Q: What does B2GP-PLYP-D3(BJ)//ωB97X-D3(BJ) give for the gas-phase dissociative electron attachment e⁻ + ZnEt(OH) → Zn(OH) + C2H5⁻ (remark: not checked against measurements)?
A: The thermochemical threshold at 0 K is 3.26 eV.

Q: What does CCSD(T)//ωB97X-D3(BJ) give for the gas-phase ion-pair dissociation e⁻ + SiF2Br → SiFBr⁺ + F⁻ + e⁻ (remark: not checked against measurements)?
A: The thermochemical threshold at 0 K is 11.12 eV.